Relaxed structures from a DFT study of W at the coincidence interface of Ir(111) with N-terminated TiN(111)

They can include metastable forms and reference structures, such as a clean host or a free molecule. Learned potentials proposed many of the starting structures, and made any amorphous part.

A periodic cell (Ir92N52Ti39W), relaxed in r2SCAN with the first 42 atoms held:
184
Lattice="10.8748 0 0 -5.4374 9.4178 0 0.0246 1.0838 21.7513" pbc="T T T"
Ti 7.55 0.943 17.796
Ti -0.409 1.743 17.827
Ti 2.505 2.425 17.762
Ti 5.468 3.04 17.786
Ti 0.479 4.67 17.812
Ti 3.389 5.272 17.8
Ti 1.255 7.512 17.805
Ti 4.16 8.182 17.803
Ti -3.866 8.955 17.81
Ti -0.899 9.644 17.826
Ti 8.428 3.881 17.874
Ti 6.262 5.952 17.871
Ti -1.74 6.808 17.893
N 5.825 1.366 18.747
N 0.884 2.955 18.691
N 3.794 3.553 18.684
N -2.586 10.158 18.69
N 8.801 2.199 18.814
N 6.695 4.219 18.769
N -1.159 5.136 18.775
N 1.765 5.807 18.752
N 4.616 6.474 18.802
N -3.465 7.292 18.777
N -0.461 7.974 18.8
N 5.375 9.483 18.754
N 2.506 8.688 18.97
Ir 9.23 3.09 20.644
Ir 5.172 5.687 20.643
Ir -1.414 7.909 20.645
Ir 1.109 3.146 20.675
Ir 3.842 3.274 20.67
Ir 6.533 3.368 20.664
Ir -0.319 5.431 20.665
Ir 2.393 5.567 20.666
Ir 1.184 7.924 20.712
Ir 3.858 7.929 20.713
Ir 6.763 7.881 20.669
Ir 2.51 10.25 20.707
Ir 5.287 10.157 20.667
Ir -2.848 10.258 20.674
Ir -0.138 10.369 20.663
Ir 7.953 5.562 20.823
Ir -0.23 1.311 1.113
Ir 2.492 1.344 1.104
Ir 7.891 1.322 1.103
Ir 5.186 1.372 1.109
Ir -1.598 3.645 1.147
Ir 1.11 3.664 1.113
Ir 3.826 3.709 1.111
Ir -0.2 6.028 1.114
Ir 2.487 6.03 1.141
Ir 5.22 6.078 1.107
Ir -4.259 8.403 1.111
Ir -1.558 8.416 1.118
Ir 3.867 8.395 1.132
Ir 6.525 3.721 1.151
Ir -2.894 6.068 1.153
Ir 1.126 8.411 1.152
Ir 1.128 0.564 3.333
Ir 3.838 0.567 3.348
Ir 6.566 0.556 3.318
Ir 9.285 0.55 3.324
Ir -0.238 2.906 3.336
Ir 2.481 2.914 3.342
Ir 7.924 2.903 3.338
Ir 1.139 5.263 3.336
Ir 3.865 5.274 3.342
Ir 6.579 5.262 3.339
Ir 2.502 7.617 3.326
Ir 5.224 7.622 3.318
Ir 5.211 2.911 3.351
Ir -1.586 5.258 3.36
Ir -2.947 7.619 3.353
Ir -0.219 7.627 3.356
Ir 6.561 2.113 5.54
Ir -1.568 6.844 5.54
Ir 3.853 6.843 5.546
Ir 1.135 2.133 5.571
Ir 3.847 2.139 5.564
Ir 9.283 2.123 5.567
Ir -0.213 4.484 5.561
Ir 2.507 4.496 5.552
Ir 5.227 4.478 5.575
Ir 7.941 4.471 5.567
Ir 1.141 6.844 5.562
Ir 6.576 6.825 5.557
Ir -2.958 9.198 5.57
Ir -0.245 9.2 5.567
Ir 2.485 9.195 5.564
Ir 5.202 9.187 5.559
Ir -0.252 1.342 7.784
Ir 7.898 1.327 7.769
Ir 2.45 1.383 7.82
Ir 5.164 1.369 7.777
Ir -1.55 3.673 7.775
Ir 3.883 3.709 7.765
Ir 1.201 3.761 7.79
Ir -2.936 6.015 7.758
Ir 5.224 5.977 7.818
Ir -0.208 6.078 7.782
Ir 2.538 6.101 7.777
Ir -4.345 8.39 7.773
Ir -1.641 8.411 7.789
Ir 1.109 8.441 7.78
Ir 3.864 8.404 7.769
Ir 6.57 3.671 7.898
Ir 6.387 0.707 9.931
Ir 8.185 2.702 9.946
Ir 0.013 2.949 9.948
Ir 2.754 3.147 9.946
Ir -1.541 5.225 9.939
Ir 1.265 5.408 9.931
Ir -3.057 7.509 9.926
Ir -0.288 7.707 9.934
Ir 2.492 7.88 9.931
Ir 3.627 0.601 9.977
W 6.721 5.112 9.967
Ir 5.111 7.396 9.97
Ir -4.591 9.83 9.956
N 3.736 3.619 11.673
N 4.644 6.526 11.737
N 5.441 9.446 11.746
N 5.915 1.404 11.757
N 8.753 2.152 11.785
N 0.77 2.868 11.81
N 6.646 4.42 11.77
N 1.656 5.756 11.844
N 2.559 8.668 11.762
N 2.973 0.67 11.859
N -1.311 5.083 11.917
N -3.315 7.239 11.902
N -0.38 7.922 11.904
Ti 4.237 1.921 12.62
Ti 7.096 2.671 12.712
Ti 2.069 4.04 12.69
Ti 4.924 4.843 12.718
Ti 2.937 6.983 12.724
Ti 1.272 1.161 12.763
Ti -0.884 3.36 12.771
Ti 0.005 6.224 12.784
Ti 5.852 7.75 12.764
Ti -2.035 8.418 12.794
Ti 0.903 9.152 12.77
Ti 3.778 9.906 12.784
Ti 7.923 5.585 12.894
N 5.434 3.12 14.043
N 7.53 0.95 14.072
N -0.429 1.691 14.083
N 2.506 2.414 14.059
N 8.347 3.851 14.114
N 0.409 4.582 14.113
N 3.354 5.304 14.057
N 6.262 6.034 14.113
N 1.272 7.476 14.106
N 4.193 8.203 14.072
N -3.769 8.93 14.111
N -0.827 9.651 14.098
N -1.677 6.757 14.156
Ti 3.776 3.611 15.23
Ti 5.856 1.406 15.255
Ti 8.744 2.161 15.291
Ti 0.801 2.902 15.265
Ti 6.682 4.325 15.308
Ti -1.264 5.073 15.34
Ti 1.731 5.795 15.274
Ti 4.627 6.538 15.288
Ti -3.372 7.262 15.332
Ti -0.396 7.936 15.324
Ti 2.527 8.678 15.293
Ti 5.401 9.441 15.292
Ti -2.505 10.143 15.261
N 1.243 1.213 16.447
N 4.181 1.913 16.435
N 2.106 4.103 16.439
N 7.108 2.632 16.486
N -0.839 3.382 16.487
N 5.019 4.813 16.465
N 7.939 5.547 16.529
N 0.019 6.285 16.497
N 2.931 7.004 16.499
N 5.83 7.731 16.499
N -2.095 8.449 16.486
N 0.846 9.165 16.497
N 3.754 9.895 16.506

A slab (Ir93N52Ti39W), relaxed in r2SCAN with the first 42 atoms held:
185
Lattice="10.8748 0 0 -5.4374 9.4178 0 0 0 32.82" pbc="T T F"
Ti 7.55 0.943 12.436
Ti 2.505 2.425 12.401
Ti 5.468 3.04 12.425
Ti 3.389 5.272 12.439
Ti 1.255 7.512 12.445
Ti 4.16 8.182 12.442
Ti -3.866 8.955 12.449
Ti 4.538 0.226 12.466
Ti -0.409 1.743 12.467
Ti 8.428 3.881 12.514
Ti 0.479 4.67 12.451
Ti 6.262 5.952 12.511
Ti -1.74 6.808 12.533
N 2.851 0.74 13.329
N 0.884 2.955 13.33
N 3.794 3.553 13.324
N 10.812 0.065 13.394
N 5.825 1.366 13.387
N 6.695 4.219 13.409
N -1.159 5.136 13.415
N 1.765 5.807 13.392
N 4.616 6.474 13.442
N -3.465 7.292 13.416
N -0.461 7.974 13.44
N 8.801 2.199 13.454
N 2.506 8.688 13.609
Ir -0.15 0.739 15.307
Ir 2.589 0.84 15.314
Ir 7.947 0.832 15.347
Ir 5.299 0.951 15.302
Ir -1.645 3.09 15.284
Ir 1.109 3.146 15.314
Ir 3.842 3.274 15.309
Ir 6.533 3.368 15.304
Ir -0.319 5.431 15.304
Ir 2.393 5.567 15.305
Ir 5.172 5.687 15.282
Ir -4.112 7.881 15.308
Ir -1.414 7.909 15.284
Ir 1.184 7.924 15.351
Ir 3.858 7.929 15.352
Ir -2.922 5.562 15.462
N 2.925 0.716 6.504
N 5.857 1.443 6.509
N 8.78 2.174 6.516
N 0.831 2.898 6.504
N 3.767 3.619 6.501
N 6.696 4.344 6.516
N -1.258 5.071 6.519
N 1.671 5.795 6.51
N 4.605 6.518 6.514
N -3.348 7.238 6.519
N -0.422 7.961 6.517
N 2.509 8.69 6.512
N 5.434 9.414 6.512
Ti 1.253 1.207 7.239
Ti 4.18 1.926 7.234
Ti 2.092 4.101 7.236
Ti 5.021 4.828 7.249
Ti 2.931 7 7.25
Ti 9.198 0.483 7.252
Ti 7.104 2.654 7.256
Ti -0.842 3.379 7.256
Ti -2.928 5.551 7.268
Ti 0.001 6.269 7.261
Ti 5.859 7.729 7.259
Ti -2.091 8.445 7.256
Ti 0.834 9.168 7.252
N 4.594 0.233 8.787
N 7.529 0.962 8.792
N -0.42 1.693 8.787
N 2.508 2.411 8.778
N 5.444 3.137 8.788
N 8.366 3.869 8.808
N 0.41 4.591 8.793
N 3.35 5.306 8.783
N 6.28 6.03 8.807
N -1.682 6.755 8.811
N 1.252 7.483 8.794
N 4.181 8.206 8.792
N -3.766 8.923 8.794
Ti 10.838 0.027 9.909
Ti 2.919 0.706 9.874
Ti 5.848 1.399 9.902
Ti 8.75 2.167 9.927
Ti 0.819 2.911 9.877
Ti 3.782 3.621 9.865
Ti 6.695 4.333 9.919
Ti -1.253 5.077 9.928
Ti 1.711 5.805 9.905
Ti 4.616 6.544 9.922
Ti -3.357 7.245 9.925
Ti -0.402 7.939 9.932
Ti 2.51 8.686 9.914
N 9.194 0.479 11.139
N 1.239 1.211 11.084
N 4.181 1.914 11.078
N 7.115 2.635 11.124
N -0.84 3.385 11.118
N 2.102 4.109 11.08
N 5.026 4.822 11.108
N 0.012 6.288 11.13
N 2.932 7.006 11.136
N 5.836 7.729 11.127
N -2.101 8.445 11.119
N 0.84 9.166 11.138
N -2.93 5.551 11.16
Ir 1.196 0.066 17.503
Ir 3.901 0.079 17.517
Ir 6.591 0.081 17.529
Ir 9.327 0.066 17.531
Ir -0.205 2.394 17.506
Ir 2.515 2.42 17.493
Ir 7.921 2.409 17.502
Ir 5.216 2.454 17.501
Ir -1.571 4.729 17.543
Ir 1.133 4.743 17.502
Ir 3.85 4.79 17.512
Ir 6.554 4.807 17.536
Ir -2.876 7.148 17.547
Ir -0.175 7.113 17.513
Ir 2.508 7.12 17.531
Ir 5.239 7.164 17.498
Ir 1.154 1.634 19.728
Ir 3.873 1.646 19.738
Ir 6.592 1.644 19.722
Ir 9.309 1.631 19.73
Ir -0.213 3.986 19.731
Ir 2.513 3.988 19.722
Ir 5.232 3.997 19.732
Ir 7.95 3.989 19.738
Ir 1.158 6.338 19.729
Ir 3.872 6.347 19.723
Ir 6.589 6.345 19.734
Ir -2.919 8.693 19.744
Ir -0.189 8.707 19.745
Ir 2.519 8.699 19.727
Ir 5.24 8.7 19.72
Ir -1.567 6.343 19.752
Ir 1.175 3.21 21.928
Ir 6.57 3.218 21.94
Ir 3.88 7.894 21.941
Ir -0.205 0.85 21.958
Ir 7.951 0.85 21.961
Ir 2.513 0.862 21.964
Ir 5.242 0.854 21.963
Ir -1.57 3.206 21.964
Ir 3.876 3.206 21.957
Ir -0.196 5.548 21.964
Ir -2.925 5.559 21.971
Ir 2.52 5.565 21.952
Ir 5.232 5.561 21.963
Ir -4.28 7.918 21.957
Ir -1.563 7.911 21.983
Ir 1.168 7.916 21.968
Ir 1.158 0.061 24.15
Ir 6.587 0.065 24.148
Ir 1.179 4.779 24.146
Ir 3.886 0.079 24.154
Ir 9.316 0.056 24.206
Ir -0.231 2.407 24.183
Ir 2.531 2.436 24.158
Ir 7.94 2.431 24.209
Ir 5.23 2.471 24.21
Ir -1.567 4.781 24.156
Ir 3.876 4.778 24.201
Ir 6.539 4.768 24.223
Ir -2.93 7.127 24.154
Ir -0.184 7.131 24.152
Ir 2.556 7.104 24.204
Ir 5.203 7.09 24.215
Ir 1.13 1.612 26.345
Ir 3.845 1.627 26.312
Ir 6.61 1.581 26.314
W 9.3 1.628 26.313
Ir 2.395 3.921 26.3
Ir -0.238 3.979 26.346
Ir 7.995 4.003 26.315
Ir -1.529 6.343 26.332
Ir 1.134 6.325 26.31
Ir 6.716 6.418 26.306
Ir -2.906 8.726 26.334
Ir -0.183 8.709 26.329
Ir 2.48 8.739 26.313
Ir 5.266 8.731 26.314

A slab (Ir93N52Ti39W), relaxed in r2SCAN with the first 42 atoms held:
185
Lattice="10.8748 0 0 -5.4374 9.4178 0 0 0 32.82" pbc="T T F"
Ti 7.55 0.943 12.436
Ti 2.505 2.425 12.401
Ti 5.468 3.04 12.425
Ti 3.389 5.272 12.439
Ti 1.255 7.512 12.445
Ti 4.16 8.182 12.442
Ti -3.866 8.955 12.449
Ti 4.538 0.226 12.466
Ti -0.409 1.743 12.467
Ti 8.428 3.881 12.514
Ti 0.479 4.67 12.451
Ti 6.262 5.952 12.511
Ti -1.74 6.808 12.533
N 2.851 0.74 13.329
N 0.884 2.955 13.33
N 3.794 3.553 13.324
N 10.812 0.065 13.394
N 5.825 1.366 13.387
N 6.695 4.219 13.409
N -1.159 5.136 13.415
N 1.765 5.807 13.392
N 4.616 6.474 13.442
N -3.465 7.292 13.416
N -0.461 7.974 13.44
N 8.801 2.199 13.454
N 2.506 8.688 13.609
Ir -0.15 0.739 15.307
Ir 2.589 0.84 15.314
Ir 7.947 0.832 15.347
Ir 5.299 0.951 15.302
Ir -1.645 3.09 15.284
Ir 1.109 3.146 15.314
Ir 3.842 3.274 15.309
Ir 6.533 3.368 15.304
Ir -0.319 5.431 15.304
Ir 2.393 5.567 15.305
Ir 5.172 5.687 15.282
Ir -4.112 7.881 15.308
Ir -1.414 7.909 15.284
Ir 1.184 7.924 15.351
Ir 3.858 7.929 15.352
Ir -2.922 5.562 15.462
N 2.924 0.715 6.504
N 5.856 1.442 6.509
N 8.78 2.173 6.516
N 0.831 2.898 6.504
N 3.767 3.619 6.5
N 6.695 4.344 6.516
N -1.259 5.071 6.519
N 1.671 5.795 6.51
N 4.604 6.517 6.514
N -3.348 7.237 6.519
N -0.422 7.96 6.517
N 2.508 8.689 6.511
N 5.434 9.413 6.511
Ti 1.253 1.207 7.239
Ti 4.179 1.926 7.234
Ti 2.092 4.101 7.236
Ti 5.02 4.828 7.249
Ti 2.931 6.999 7.25
Ti 9.197 0.482 7.252
Ti 7.103 2.653 7.256
Ti -0.842 3.379 7.255
Ti -2.929 5.551 7.268
Ti 0 6.269 7.261
Ti 5.859 7.729 7.258
Ti -2.092 8.445 7.256
Ti 0.834 9.167 7.251
N 4.594 0.233 8.787
N 7.529 0.961 8.792
N -0.42 1.693 8.787
N 2.507 2.41 8.778
N 5.444 3.137 8.787
N 8.366 3.868 8.808
N 0.41 4.591 8.793
N 3.349 5.306 8.783
N 6.28 6.029 8.807
N -1.682 6.755 8.812
N 1.251 7.483 8.794
N 4.181 8.206 8.792
N -3.767 8.923 8.794
Ti 10.838 0.026 9.909
Ti 2.918 0.706 9.873
Ti 5.848 1.399 9.901
Ti 8.749 2.167 9.926
Ti 0.819 2.911 9.877
Ti 3.782 3.62 9.865
Ti 6.694 4.334 9.919
Ti -1.254 5.077 9.928
Ti 1.711 5.804 9.905
Ti 4.616 6.544 9.922
Ti -3.357 7.244 9.926
Ti -0.402 7.938 9.932
Ti 2.51 8.685 9.914
N 9.193 0.479 11.139
N 1.239 1.211 11.084
N 4.182 1.914 11.078
N 7.115 2.634 11.123
N -0.84 3.384 11.118
N 2.102 4.109 11.08
N 5.026 4.821 11.108
N 0.012 6.288 11.13
N 2.931 7.006 11.136
N 5.836 7.729 11.126
N -2.102 8.445 11.12
N 0.84 9.166 11.138
N -2.93 5.551 11.16
Ir 1.194 0.068 17.503
Ir 3.898 0.084 17.516
Ir 6.588 0.085 17.527
Ir 9.324 0.066 17.527
Ir -0.206 2.395 17.505
Ir 2.515 2.422 17.494
Ir 7.917 2.41 17.499
Ir 5.212 2.457 17.503
Ir -1.573 4.728 17.54
Ir 1.134 4.745 17.502
Ir 3.85 4.792 17.514
Ir 6.551 4.807 17.541
Ir -2.88 7.149 17.545
Ir -0.178 7.115 17.518
Ir 2.507 7.119 17.529
Ir 5.237 7.163 17.501
Ir 1.153 1.639 19.727
Ir 3.87 1.647 19.745
Ir 6.59 1.646 19.719
Ir 9.307 1.635 19.725
Ir -0.212 3.986 19.728
Ir 2.507 3.988 19.738
Ir 7.947 3.987 19.737
Ir -1.564 6.346 19.74
Ir 1.152 6.342 19.72
Ir 6.588 6.349 19.736
Ir 3.872 6.354 19.735
Ir -2.925 8.697 19.741
Ir -0.196 8.7 19.73
Ir 2.517 8.703 19.719
Ir 5.237 8.704 19.715
Ir 5.235 3.998 19.751
Ir 5.242 0.84 21.938
Ir -2.913 5.566 21.943
Ir 2.503 5.576 21.944
Ir -0.213 0.857 21.955
Ir 2.51 0.863 21.969
Ir 7.95 0.855 21.963
Ir -1.573 3.206 21.966
Ir 1.162 3.21 21.961
Ir 3.869 3.201 21.971
Ir 6.581 3.211 21.963
Ir -0.2 5.554 21.956
Ir 5.231 5.57 21.976
Ir -4.28 7.922 21.955
Ir -1.562 7.909 21.967
Ir 1.156 7.922 21.956
Ir 3.873 7.91 21.953
Ir -2.928 7.135 24.145
Ir 1.135 0.07 24.166
Ir 3.879 0.067 24.151
Ir 6.607 0.081 24.17
Ir 9.306 0.079 24.186
Ir -0.236 2.414 24.206
Ir 2.509 2.427 24.163
Ir 7.974 2.409 24.227
Ir 5.227 2.453 24.194
Ir -1.571 4.757 24.159
Ir 1.185 4.79 24.153
Ir 6.551 4.78 24.199
Ir -0.202 7.143 24.158
Ir 2.54 7.114 24.174
Ir 5.205 7.126 24.186
Ir 3.878 4.816 24.253
Ir 1.181 1.62 26.317
Ir 3.843 1.642 26.345
Ir 6.525 1.667 26.317
Ir 2.481 3.943 26.313
Ir -0.192 4.033 26.317
W 5.227 3.972 26.292
Ir 7.917 4.029 26.317
Ir -1.566 6.335 26.334
Ir 1.113 6.349 26.306
Ir 6.639 6.366 26.318
Ir -2.934 8.699 26.338
Ir -0.18 8.718 26.333
Ir 2.567 8.65 26.295
Ir 5.192 8.694 26.298

A slab (Ir92N52Ti39W), relaxed in r2SCAN with the first 42 atoms held:
184
Lattice="10.8748 0 0 -5.4374 9.4178 0 0 0 32.82" pbc="T T F"
Ti 7.55 0.943 12.436
Ti 2.505 2.425 12.401
Ti 5.468 3.04 12.425
Ti 3.389 5.272 12.439
Ti 1.255 7.512 12.445
Ti 4.16 8.182 12.442
Ti -3.866 8.955 12.449
Ti 4.538 0.226 12.466
Ti -0.409 1.743 12.467
Ti 8.428 3.881 12.514
Ti 0.479 4.67 12.451
Ti 6.262 5.952 12.511
Ti -1.74 6.808 12.533
N 2.851 0.74 13.329
N 0.884 2.955 13.33
N 3.794 3.553 13.324
N 10.812 0.065 13.394
N 5.825 1.366 13.387
N 6.695 4.219 13.409
N -1.159 5.136 13.415
N 1.765 5.807 13.392
N 4.616 6.474 13.442
N -3.465 7.292 13.416
N -0.461 7.974 13.44
N 8.801 2.199 13.454
N 2.506 8.688 13.609
Ir -0.15 0.739 15.307
Ir 2.589 0.84 15.314
Ir 7.947 0.832 15.347
Ir 5.299 0.951 15.302
Ir -1.645 3.09 15.284
Ir 1.109 3.146 15.314
Ir 3.842 3.274 15.309
Ir 6.533 3.368 15.304
Ir -0.319 5.431 15.304
Ir 2.393 5.567 15.305
Ir 5.172 5.687 15.282
Ir -4.112 7.881 15.308
Ir -1.414 7.909 15.284
Ir 1.184 7.924 15.351
Ir 3.858 7.929 15.352
Ir -2.922 5.562 15.462
N 2.924 0.715 6.503
N 5.856 1.442 6.509
N 8.78 2.173 6.516
N 0.831 2.898 6.504
N 3.767 3.619 6.501
N 6.695 4.344 6.516
N -1.259 5.071 6.519
N 1.67 5.795 6.511
N 4.604 6.517 6.514
N -3.349 7.237 6.518
N -0.423 7.961 6.517
N 2.508 8.69 6.512
N 5.433 9.413 6.512
Ti 1.252 1.207 7.239
Ti 4.179 1.926 7.234
Ti 2.092 4.101 7.236
Ti 5.02 4.828 7.249
Ti 9.197 0.482 7.252
Ti 7.103 2.653 7.256
Ti -0.842 3.379 7.256
Ti -2.93 5.551 7.267
Ti -0.001 6.269 7.261
Ti 2.93 7 7.25
Ti 5.858 7.728 7.258
Ti -2.093 8.445 7.256
Ti 0.833 9.167 7.252
N 4.593 0.233 8.787
N 7.529 0.961 8.792
N -0.42 1.693 8.787
N 2.507 2.411 8.778
N 5.444 3.137 8.788
N 8.366 3.868 8.808
N 0.409 4.591 8.793
N 3.349 5.306 8.783
N 6.28 6.03 8.807
N -1.682 6.755 8.811
N 1.251 7.483 8.794
N 4.181 8.206 8.792
N -3.767 8.923 8.794
Ti 10.838 0.027 9.909
Ti 2.919 0.706 9.874
Ti 5.848 1.398 9.902
Ti 8.749 2.166 9.926
Ti 0.818 2.911 9.877
Ti 3.781 3.62 9.864
Ti 6.694 4.333 9.918
Ti -1.253 5.077 9.927
Ti 1.712 5.805 9.905
Ti 4.616 6.544 9.922
Ti -3.358 7.245 9.925
Ti -0.402 7.939 9.932
Ti 2.51 8.685 9.914
N 9.194 0.479 11.139
N 1.239 1.211 11.084
N 4.181 1.914 11.078
N 7.115 2.635 11.123
N -0.84 3.385 11.118
N 2.102 4.108 11.08
N 5.026 4.821 11.108
N 0.012 6.287 11.13
N 2.931 7.006 11.136
N 5.836 7.729 11.127
N -2.102 8.446 11.119
N 0.84 9.166 11.138
N -2.93 5.551 11.159
Ir 1.195 0.067 17.499
Ir 3.901 0.078 17.514
Ir 6.59 0.082 17.53
Ir 9.327 0.066 17.527
Ir -0.204 2.394 17.502
Ir 2.516 2.421 17.498
Ir 7.919 2.409 17.5
Ir 5.213 2.454 17.499
Ir -1.57 4.73 17.546
Ir 1.135 4.746 17.501
Ir 3.849 4.79 17.506
Ir 6.554 4.805 17.543
Ir -0.174 7.115 17.514
Ir 2.508 7.117 17.533
Ir 5.237 7.163 17.502
Ir -2.876 7.149 17.551
Ir 1.159 1.639 19.728
Ir 3.871 1.648 19.743
Ir 6.588 1.647 19.718
Ir 9.311 1.634 19.723
Ir -0.216 3.989 19.714
Ir 2.511 3.985 19.737
Ir 5.242 4 19.725
Ir 7.949 3.988 19.736
Ir 1.158 6.335 19.734
Ir 3.873 6.349 19.735
Ir 6.59 6.348 19.736
Ir -2.919 8.689 19.727
Ir -0.191 8.709 19.744
Ir 2.519 8.699 19.723
Ir 5.242 8.702 19.715
Ir -1.566 6.343 19.754
Ir -0.207 0.854 21.949
Ir 2.512 0.867 21.965
Ir 5.239 0.852 21.958
Ir 7.955 0.856 21.958
Ir -1.569 3.205 21.958
Ir 1.167 3.197 21.963
Ir 3.864 3.197 21.982
Ir 6.576 3.211 21.96
Ir -0.197 5.548 21.968
Ir -2.923 5.56 21.966
Ir 2.514 5.566 21.96
Ir 5.238 5.563 21.972
Ir -4.274 7.924 21.952
Ir -1.562 7.912 21.983
Ir 1.162 7.916 21.969
Ir 3.882 7.909 21.958
Ir 1.148 0.093 24.147
Ir 1.195 4.752 24.149
Ir -2.924 7.137 24.141
Ir -0.189 7.137 24.145
Ir 3.874 0.09 24.15
Ir 6.6 0.083 24.159
Ir 9.318 0.076 24.174
Ir -0.222 2.41 24.176
W 2.532 2.426 24.244
Ir 7.955 2.419 24.184
Ir 5.2 2.46 24.195
Ir -1.576 4.758 24.151
Ir 3.871 4.772 24.169
Ir 6.536 4.768 24.199
Ir 2.554 7.098 24.19
Ir 5.21 7.094 24.198
Ir 1.173 1.602 26.324
Ir 3.833 1.604 26.34
Ir 6.634 1.662 26.282
Ir 2.389 3.913 26.328
Ir -0.222 4.02 26.299
Ir 7.932 3.955 26.286
Ir -1.543 6.347 26.319
Ir 1.109 6.348 26.294
Ir 6.709 6.411 26.287
Ir -2.914 8.709 26.338
Ir -0.168 8.708 26.324
Ir 2.55 8.702 26.276
Ir 5.183 8.66 26.283

A slab (Ir93N52Ti39W), relaxed in r2SCAN with the first 42 atoms held:
185
Lattice="10.8748 0 0 -5.4374 9.4178 0 0 0 32.82" pbc="T T F"
Ti 7.55 0.943 12.436
Ti 2.505 2.425 12.401
Ti 5.468 3.04 12.425
Ti 3.389 5.272 12.439
Ti 1.255 7.512 12.445
Ti 4.16 8.182 12.442
Ti -3.866 8.955 12.449
Ti 4.538 0.226 12.466
Ti -0.409 1.743 12.467
Ti 8.428 3.881 12.514
Ti 0.479 4.67 12.451
Ti 6.262 5.952 12.511
Ti -1.74 6.808 12.533
N 2.851 0.74 13.329
N 0.884 2.955 13.33
N 3.794 3.553 13.324
N 10.812 0.065 13.394
N 5.825 1.366 13.387
N 6.695 4.219 13.409
N -1.159 5.136 13.415
N 1.765 5.807 13.392
N 4.616 6.474 13.442
N -3.465 7.292 13.416
N -0.461 7.974 13.44
N 8.801 2.199 13.454
N 2.506 8.688 13.609
Ir -0.15 0.739 15.307
Ir 2.589 0.84 15.314
Ir 7.947 0.832 15.347
Ir 5.299 0.951 15.302
Ir -1.645 3.09 15.284
Ir 1.109 3.146 15.314
Ir 3.842 3.274 15.309
Ir 6.533 3.368 15.304
Ir -0.319 5.431 15.304
Ir 2.393 5.567 15.305
Ir 5.172 5.687 15.282
Ir -4.112 7.881 15.308
Ir -1.414 7.909 15.284
Ir 1.184 7.924 15.351
Ir 3.858 7.929 15.352
Ir -2.922 5.562 15.462
W 6.279 6.032 5.531
N 6.683 4.408 6.312
N 4.672 6.505 6.308
N -3.401 7.193 6.322
N 2.922 0.692 6.485
N 5.866 1.459 6.483
N 8.76 2.193 6.494
N 0.832 2.902 6.475
N 3.786 3.635 6.532
N -1.278 5.084 6.549
N 1.697 5.808 6.488
N -0.441 7.963 6.492
N 2.517 8.678 6.485
N 5.436 9.398 6.539
Ti 1.268 1.231 7.25
Ti 4.182 1.897 7.24
Ti 2.072 4.106 7.246
Ti 0.837 9.169 7.24
Ti 9.163 0.504 7.256
Ti 7.092 2.651 7.29
Ti -0.834 3.36 7.265
Ti 0.032 6.288 7.264
Ti 2.928 7.01 7.287
Ti -2.076 8.449 7.299
Ti 4.917 4.728 7.533
Ti 5.816 7.886 7.535
Ti -2.782 5.512 7.552
N 4.594 0.238 8.729
N 7.535 0.959 8.736
N 5.454 3.13 8.738
N 3.357 5.319 8.737
N 1.247 7.482 8.736
N 4.176 8.201 8.741
N -3.768 8.919 8.748
N -0.426 1.71 8.761
N 2.495 2.399 8.752
N 8.358 3.869 8.761
N 0.43 4.59 8.767
N 6.279 6.027 8.816
N -1.683 6.765 8.763
Ti 10.831 0.04 9.928
Ti 2.882 0.686 9.881
Ti 5.818 1.421 9.876
Ti 8.753 2.207 9.921
Ti 0.821 2.914 9.886
Ti 3.77 3.602 9.9
Ti 1.748 5.787 9.896
Ti -0.399 7.913 9.91
Ti 2.535 8.704 9.896
Ti 6.696 4.356 9.984
Ti -1.233 5.081 9.958
Ti 4.635 6.524 9.979
Ti -3.38 7.219 9.996
N 9.179 0.489 11.139
N 1.241 1.22 11.092
N 4.182 1.896 11.08
N 7.112 2.624 11.118
N -0.834 3.38 11.125
N 2.092 4.106 11.088
N 5.019 4.811 11.126
N 0.028 6.298 11.131
N 2.927 7.014 11.13
N 5.833 7.737 11.144
N -2.094 8.447 11.111
N 0.844 9.164 11.114
N -2.919 5.55 11.178
Ir 1.196 0.066 17.504
Ir 3.902 0.078 17.517
Ir 6.591 0.082 17.528
Ir 9.327 0.063 17.526
Ir -0.203 2.393 17.504
Ir 2.517 2.419 17.494
Ir 7.92 2.409 17.496
Ir 5.213 2.455 17.502
Ir -1.57 4.726 17.541
Ir 1.135 4.744 17.503
Ir 3.849 4.789 17.51
Ir 6.553 4.805 17.539
Ir -2.875 7.148 17.545
Ir -0.174 7.112 17.513
Ir 2.507 7.117 17.531
Ir 5.239 7.161 17.499
Ir 1.156 1.634 19.725
Ir 3.874 1.644 19.742
Ir 6.592 1.643 19.716
Ir 9.31 1.63 19.722
Ir -0.209 3.984 19.728
Ir 2.511 3.985 19.735
Ir 5.236 3.994 19.744
Ir 7.949 3.986 19.731
Ir -1.567 6.34 19.748
Ir 1.159 6.335 19.734
Ir 3.872 6.348 19.734
Ir 6.589 6.343 19.732
Ir -2.919 8.691 19.74
Ir -0.188 8.705 19.741
Ir 2.52 8.696 19.721
Ir 5.24 8.697 19.714
Ir -4.276 7.917 21.948
Ir -0.208 0.849 21.95
Ir 5.244 0.848 21.958
Ir 7.956 0.848 21.953
Ir 2.513 0.857 21.963
Ir -1.568 3.199 21.956
Ir 1.164 3.201 21.955
Ir 3.876 3.196 21.972
Ir 6.581 3.207 21.953
Ir -0.199 5.545 21.962
Ir -2.921 5.556 21.962
Ir 2.515 5.565 21.966
Ir 5.237 5.559 21.972
Ir -1.562 7.907 21.976
Ir 1.166 7.916 21.963
Ir 3.88 7.905 21.953
Ir 1.135 0.061 24.147
Ir 3.893 0.065 24.145
Ir 1.176 4.78 24.147
Ir -2.924 7.126 24.139
Ir -0.19 7.136 24.143
Ir 6.61 0.073 24.161
Ir 9.314 0.068 24.175
Ir -0.235 2.4 24.188
Ir 2.533 2.426 24.16
Ir 7.954 2.416 24.179
Ir 5.23 2.461 24.197
Ir -1.577 4.753 24.152
Ir 3.881 4.777 24.199
Ir 6.542 4.768 24.198
Ir 2.552 7.103 24.193
Ir 5.208 7.088 24.191
Ir 1.176 1.596 26.299
Ir 3.847 1.6 26.305
Ir 6.619 1.663 26.287
Ir 2.387 3.912 26.294
Ir -0.225 4.023 26.299
Ir 7.926 3.954 26.289
Ir -1.548 6.34 26.325
Ir 1.114 6.332 26.303
Ir 6.709 6.411 26.292
Ir -2.913 8.706 26.327
Ir -0.166 8.714 26.328
Ir 2.557 8.701 26.285
Ir 5.193 8.69 26.289
